DFT results

Within PET-MAD-S 1.6 (machine-learned potential), InGaAl2Sb2As2 (Cm) (+1.2% uniaxial strain along [010]) is found to have a lowest optical phonon at the zone centre (negative if imaginary) of 40.80 cm⁻¹.

Within optB88-vdW, Cd3HgS2Se2 (R3m) (+2% biaxial strain in the (10-10) plane) is found to have an energy relative to the unstrained cell of 4.506 meV/atom and a mean in-plane stress, positive in tension of 1.254 GPa.